a bilayer with GeI$_2$ on top of SnS was studied in HSE06 with r2SCAN's spin-orbit shift, where its calculated band gap E$_g$ of SnS equals 2.126 eV and its calculated band gap E$_g$ of GeI$_2$ equals 2.665 eV.